Calculated properties

1. Ag3O4P [P-43n, #218]: PBE E_form -1.0 eV per atom; vs lab value: formation enthalpy = -988.31 kJ/mol
2. Hg3S2Se [Cm, #8]: vdW-DF2 E_form -0.3 eV per atom
3. AlLuO3 [R3m, #160]: r2SCAN (remark: doubtful: it includes the strain energy of another functional's geometry) E_form -3.5 eV per atom
4. ordered In0.5Al0.5P0.5As0.5 [R3m, #160]: MACE-MPA-0 (machine-learned potential) E_form -0.4 eV per atom